LDA gives an Au_Pd center (site 3 of 3) in vysotskite (PdS) (6.25% Au substitution) a calculated E_gap (HOMO-LUMO) of 0.000 eV.